Computed values

SCAN predicts that the Se_O defect (3-fold site) in magnesium nickel oxide (MgNi4O8) in R-3m, rhombohedral (1 in 16) (remark: not the ground state; doubtful: it includes the strain energy of another functional's geometry) has a ΔE_sub of 1.6 eV.

r2SCAN+SOC predicts that a (11-20)-oriented surface of strontium yttrium sulfide (SrY2S3) in P-3m1, trigonal (7.9 Å film) has a mean density of states in a window of roughly ±0.2 eV centred on EF of 0.498 states/eV per atom.